With r²SCAN, we obtain for Mg5NiAu4 (P4/mmm) a Ni 3d projected DOS at the Fermi level (states/eV per Ni atom) of 0.65 and an Au 5d projected DOS at the Fermi level (states/eV per Au atom) of 0.046.
With HSE, we obtain for BaSnTe3 (C2/m) a calculated bandgap of 1.04 eV.